Calculated properties

r2SCAN with semicore states run on amorphous Ga-Zn mixed oxide with a molar Ga-to-Zn ratio of 1:1, O atom (bonded to 2 Ga and 1 Zn at 1.82 to 1.92 Å), defect-free, melt-quenched sample 3 (remark: such values missed their lab check; a learned potential made the glass) finished: ¹⁷O QCC (C_Q) = 5.54 MHz